DFT results

formula & case & theory & remark & result \\
\hline
SiO₂ glass of ordinary density modelled by the bond-switching method & reaction Si-O + HF → Si-F + H-O of one molecule with one Si-O bond, for the bond with the lowest-energy transition state found & rev-vdW-DF2 on r²SCAN+rVV10 geometries & barely checked against measurements; the glass is a bond-switching model; probably about 0.2 eV too low, to judge by coupled cluster on molecules; the attacked bond doesn't fully break & activation barrier (from the molecule's lowest state beside the bond) 0.57 eV \\
Pca2_1 Hf₀.₅Zr₀.₅O₂:(Al,Gd) with 6.25% Al and 6.25% Gd on the cation sublattice and 3.12% charge-compensating V_O on the O sublattice & fully relaxed Hf₁₄Zr₁₄Al₂Gd₂O₆₂ supercell, one special quasi-random structure & r²SCAN+rVV10 & - & volume per cation site 33.54 Å³; mean polar displacement of the anions from their fluorite sites 0.230 Å \\
loss of one O atom from adsorbed PF₂O to the Co(0001) surface, leaving PF₂* and O* & - & harmonic transition-state theory on r²SCAN+rVV10//rev-vdW-DF2 & the same calculation in rev-vdW-DF2 missed its lab check on barriers & log10 of the forward rate constant in s⁻¹ (200 °C) -0.4; log10 of the forward rate constant in s⁻¹ (300 °C) 1.9; log10 of the forward rate constant in s⁻¹ (400 °C) 3.5; log10 of the backward rate constant in s⁻¹ (300 °C, per site at unit coverages) 5.4 \\
O-covered Ir(111) (0.25 ML, fcc sites, 2×2) & C atom (bonded to 3 H and O) of intact adsorbed SiMe3(OMe), 0.98 nm⁻² coverage & RPBE ΔSCF on r²SCAN+rVV10 geometries & its lab check passed, but had no case like this; a bond of the surface opens & core-level C 1s binding energy (from the Fermi level, calibrated to one measured line) 285.57 eV \\
W at the Σ9 (221)[1-10] symmetric tilt grain boundary in fcc Rh & substituting for Rh 1.7 Å from the boundary plane, one solute atom per 0.87 nm² & r2SCAN & this method missed its lab check & segregation energy from a substitutional site in bulk Rh (negative if bound) 0.22 eV \\
Si(NHSiH₃)(OH)₂-NHSiH₃ + H₃PO₄ reaction in water (Si–N bond breaking, silicon nitride cluster model) & 3 extra explicit H2O, [etchant] = 1 M, associative pathway & LC-ωPBE-D3(BJ)/SMD//B3LYP-D4 & this method missed its lab check & Gibbs energy of the reactant complex relative to the separated reactants (25 °C) 20.7 kJ/mol; Gibbs energy of the first transition state relative to the separated reactants (Si-O forms, 25 °C) 42.9 kJ/mol; Gibbs energy of the intermediate relative to the separated reactants (adduct, 25 °C) -1.0 kJ/mol; Gibbs energy of the second transition state relative to the separated reactants (Si-N breaks, 25 °C) 19.4 kJ/mol; Gibbs energy of the product complex relative to the separated reactants (25 °C) -37.9 kJ/mol \\
gas-phase dissociative ionization e⁻ + Pd(acac) → Pd⁺ + acac + 2 e⁻ & acac: acetylacetonato & r²SCAN-D4//ωB97X-D3(BJ) & not checked against measurements & thermochemical threshold energy at 0 K 11.35 eV \\
near-interfacial V_O center in the Al₂O₃ (amorphous)/β-Ga₂O₃(2̄01) stack & layer: amorphous Al₂O₃, distance from interface 2: 4.4 Å, bonded atoms: 3 Al & TASK & one site in one model; a nearby site is lower; a lower state of another sort isn't counted; a lower structure may be missing; the same calculation in HSE06 missed its lab check & effective correlation energy U (charge +1) 0.66 eV \\